{"compound": "Co4MoNb(10-10) surface", "space_group": "P-3m1", "system": "d_slab = 4.0 Å", "method": "r²SCAN", "electronic density of states near the Fermi level (within about 0.2 eV) [states/eV per atom]": 0.934, "spin polarization P close to the Fermi level [%]": -30.87}
{"compound": "AlIr2Mg2(010) surface", "space_group": "Immm", "system": "d_slab = 8.3 Å", "method": "PBEsol", "electronic density of states near the Fermi level (within about 0.2 eV) [states/eV per atom]": 0.903}
{"compound": "Mo3Ti2(11-20) surface", "space_group": "R-3m", "system": "d_slab = 6.6 Å", "method": "LDA", "electronic density of states near the Fermi level (within about 0.2 eV) [states/eV per atom]": 1.179}
{"compound": "TiMn2S4(010) surface", "space_group": "C2/m", "system": "d_slab = 8.2 Å", "method": "PBEsol", "electronic density of states near the Fermi level (within about 0.2 eV) [states/eV per atom]": 0.603, "spin polarization P close to the Fermi level [%]": -2.04, "largest local spin magnetic moment μ_spin [Bohr magnetons]": 3.126}
{"compound": "Hf2CN", "space_group": "P4/nmm", "system": "(110) surface, 9.1 Å film", "method": "r²SCAN+SOC", "electronic density of states near the Fermi level (within about 0.2 eV) [states/eV per atom]": 0.138}
{"compound": "scandium monoselenide (ScSe)", "space_group": "P-6m2", "system": "(11-20) face, d_slab = 12.6 Å", "method": "HSE06", "electronic density of states near the Fermi level (within about 0.2 eV) [states/eV per atom]": 0.516}
{"compound": "Ga2Zn2Pt2Mg(11-20) surface", "space_group": "R-3m", "system": "d_slab = 8.6 Å", "method": "PBEsol", "electronic density of states near the Fermi level (within about 0.2 eV) [states/eV per atom]": 0.375}
{"compound": "cerium(III) nitride (CeN)", "space_group": "Fm-3m", "system": "(110) face, d_slab = 7.1 Å", "method": "PBEsol", "electronic density of states near the Fermi level (within about 0.2 eV) [states/eV per atom]": 2.384}